## α-cristobalite SiO2(101) with a single-silanol density of 4.9 nm⁻², band of the torsion of OH bonded to Si (one mode per cell) at the reacting site before the step Hf-O-H* + SiMe3(NMe2) → Hf-O-SiMe3* + HNMe2 (earlier: HfCl4 binds at O-H and loses Cl as HCl, then H2O replaces the grafted group's Cl with OH, releasing HCl (three times)), A_cell = 1.6 nm²
r²SCAN+rVV10 results
remark: not checked against measurements
integrated IR absorption intensity per cell, polarised along the surface normal: 19 km/mol

## hydroxylated (0001) surface of wurtzite ZnO with 5.6 bridging OH groups per nm², band of the bend of OH bonded to three Zn (the higher in wavenumber of 2 such; 4 modes per cell) at the reacting site before the step O-H* + HfCl4 → O-HfCl3* + HCl, A_cell = 1.1 nm²
DFT (PBEsol) results
remark: not checked against measurements; the slab has an unscreened polarization field
integrated IR absorption intensity per cell, polarised along the surface normal: 2.6 km/mol

## amorphous Si3N4 with surface NH2 (4.3 nm⁻²) and NH (4.3 nm⁻²), band of the symmetric N-H stretch of weakly hydrogen-bonded NH2 bonded to Si (one mode per cell) at the reacting site before the step N-H* + HfCl4 → N-HfCl3* + HCl, A_cell = 1.2 nm²
rev-vdW-DF2 results
remark: not checked against measurements; one small patch, and a learned potential made the glass
integrated IR absorption intensity per cell, polarised along the surface normal: 3.0 km/mol

## (001) face of silicon (2×1 structure, rest of the surface covered with H), band of the antisymmetric Si-H stretch of SiH3 bonded to Si (2 modes per cell) at the reacting site after the step SiH3Cl(g) → SiH3* + Cl* (at the two atoms of one dimer (bare Si and bare Si)), A_cell = 2.4 nm²
DFT (PBEsol) results
remark: not checked against measurements; the product may have lower forms; rough, from few k-points
IR intensity per cell summed over both in-plane directions: 140 km/mol

## bare monoclinic HfO2(-111), band of the umbrella of CH3 bonded to N (mixed with the antisymmetric deformation of CH3 bonded to Si; 4 modes per cell) at the reacting site after the step SiMe2(NMe2)2 → SiMe2(NMe2)* + NMe2*, 1.3 nm² cell
rev-vdW-DF2 results
remark: not checked against measurements; the product may have lower forms
integrated IR absorption intensity per cell, polarised along the surface normal: 1.3 km/mol

## clean Rh(111) surface, band of the C-H stretch of CH2 bonded to C and two Rh (mixed with the C-H stretch of CH3 bonded to C; the higher in wavenumber of 2 such; one mode per cell) at the reacting site before the step Et* + H* → C2H6 (earlier: C2H6 dissociates at a bond to H), A_cell = 1.0 nm²
DFT (PBEsol) results
remark: not checked against measurements
integrated IR absorption intensity per cell, polarised along the surface normal: 2.4 km/mol

## clean Ru(0001) surface, band of the up-and-down vibration of H bonded to three Ru (2 modes per cell) at the reacting site after the step H2 → H* + H* (H2 dissociates at a bond to H), A_cell = 1.0 nm²
DFT (PBEsol) results
remark: not checked against measurements; the product may have lower forms
integrated IR absorption intensity per cell, polarised along the surface normal: 0.2 km/mol

## H:Si0.5Ge0.5(100)-2×1 with both atoms of every dimer singly H-terminated, band of the Si-H stretch of SiH bonded to Ge and two Si (mixed with the Si-H stretch of SiH bonded to two Ge and Si; Si-H stretch of SiH bonded to three Ge; one mode per cell), A_cell = 1.2 nm²
rev-vdW-DF2 results
remark: not checked against measurements; one random arrangement of the alloy
integrated IR absorption intensity per cell, polarised along the surface normal: 3.4 km/mol

## Mo(110), with half a layer of O in threefold hollows (2×1), band of the up-and-down vibration of H bonded to three Mo (mixed with the in-plane vibration of H bonded to three Mo; one mode per cell) at the reacting site after the step H2S → SH* + H* (H2S dissociates at a bond to H), 1.1 nm² cell
DFT (PBEsol) results
remark: not checked against measurements; the product may have lower forms
integrated IR absorption intensity per cell, polarised along the surface normal: 0.3 km/mol

## amorphous Al2O3 with 7.2 OH per nm², band of the O-H stretch of OH bonded to Al and Hf (one mode per cell) at the reacting site after the step O-H* + HfCl4 → O-HfCl3* + HCl, 1.1 nm² cell
DFT (PBEsol) results
remark: not checked against measurements; one small patch, and a learned potential made the glass; other bonds also changed, which the equation doesn't show; the product may have lower forms; rough, from few k-points
IR intensity per cell summed over both in-plane directions: 77 km/mol

## amorphous InGaZnO4 with a surface OH density of 6.9 nm⁻², band of the O-H stretch of weakly hydrogen-bonded OH bonded to two Zn (one mode per cell) at the reacting site before the step O-HfCl3* + H2O → O-HfCl2(OH)* + HCl (earlier: HfCl4 binds at O-H and loses Cl as HCl), A_cell = 1.2 nm²
DFT (PBEsol) results
remark: not checked against measurements; one small patch, and a learned potential made the glass; other bonds also changed, which the equation doesn't show
integrated IR absorption intensity per cell, polarised along the surface normal: 33 km/mol

## SH/H-terminated Ge(100)-(2×1) (one of each per dimer, all SH on the same side of the dimer row), band of the S-H stretch of weakly hydrogen-bonded SH bonded to Ge (one mode per cell) at the reacting site after the step S-H* + SiMe3(NMe2) → S-SiMe3* + HNMe2, A_cell = 1.3 nm²
DFT (PBEsol) results
remark: not checked against measurements; the product may have lower forms; rough, from few k-points
IR intensity per cell summed over both in-plane directions: 950 km/mol

## bare InP(110) surface, band of the rock of CH3 bonded to Si (mixed with the antisymmetric Si-C stretch of CH3 bonded to Si; the 4th highest in wavenumber of 4 such; 2 modes per cell) at the reacting site after the step SiMe3(NMe2) → SiMe3* + NMe2*, A_cell = 1.5 nm²
DFT (PBEsol) results
remark: not checked against measurements; the product may have lower forms; rough, from few k-points
IR intensity per cell summed over both in-plane directions: 6.2 km/mol

## clean W(110) surface, band of the rock of CH3 bonded to Si (mixed with the rock of CH3 bonded to Si and W; the lower in wavenumber of 2 such; one mode per cell) at the reacting site after the step SiMe3(NMe2) → SiMe3* + NMe2*, A_cell = 1.1 nm²
rev-vdW-DF2 results
remark: not checked against measurements; the product may have lower forms
integrated IR absorption intensity per cell, polarised along the surface normal: 0.3 km/mol

## hydroxylated monoclinic ZrO2(001) slab carrying 7.5 bridging OH groups per square nanometer, band of the antisymmetric Zr-O stretch of OH bonded to two Zr (2 modes per cell) at the reacting site after the step O-H* + HfCl4 → O-HfCl3* + HCl, A_cell = 1.1 nm²
DFT (PBEsol) results
remark: not checked against measurements; the product may have lower forms; less sure, as it couples to atoms that were held; rough, from few k-points
IR intensity per cell summed over both in-plane directions: 1200 km/mol